DFT results

| Crystal | System | Method | Remark | Result |
|---|---|---|---|---|
| Ag substituting for Ru at the Σ5 (310)[001] symmetric tilt grain boundary in CsCl-type RuAl | substituting for Ru 0.6 Å from the boundary plane, one solute atom per 0.84 nm² | r2SCAN | not checked against measurements | energy of the segregated solute minus that of the solute on a substitutional site in bulk RuAl 0.47 eV |
| Cl-for-Ru substitution at the CSL interface of RuAl(110) and WC-type TaN(0001) (Ta-terminated) | 1.51 nm² of interface per solute atom, surface cell ratio 6:10, relative rotation 24.7°, residual TaN strain 1.6% / -0.5% | PBEsol | not checked against measurements; an idealized interface, with no sites tried inside the TaN | energy change on moving the solute from a substitutional site in bulk RuAl to the most stable segregation site -0.77 eV |
| Co substituting for Ru at the metastable form of the coincidence interface of RuAl(110) with O-terminated α-quartz SiO2(0001) | solute replacing Ru, d = 2.6 Å from the interface plane, solute density 1/1.26 nm⁻², coincidence cell 10:6, twist 0°, ε(SiO2) = 1.1%, -1% | r2SCAN | not checked against measurements; an idealized interface, with no sites tried inside the SiO2; the partner has distorted; the clean interface may be only metastable; the host has moments that may be an artifact; the interface was relaxed in a higher electronic state | energy of the segregated solute minus that of the solute on a substitutional site in bulk RuAl -0.68 eV |
| S substituting for Ru at the coincidence interface of RuAl(110) with Ti-terminated TiN(111) | solute on the most compressed Ru site, one per 1.64 nm², 13:21 cell match, 11.3° rotation, TiN strain 1.7% and -1.2% | r2SCAN | not checked against measurements; an idealized interface, with no sites tried inside the TiN | energy of the segregated solute minus that of the solute on a substitutional site in bulk RuAl -0.36 eV |
| Si substituting for Al at the coincidence interface of RuAl(110) with Si-terminated 3C-SiC(111) | solute on the most compressed Al site, one per 1.64 nm², 13:20 cell match, 16.1° rotation, SiC strain 0.8% and -1.3% | r2SCAN | not checked against measurements; an idealized interface, with no sites tried inside the SiC; the host has moments that may be an artifact | energy of the segregated solute minus that of the solute on a substitutional site in bulk RuAl 0.02 eV |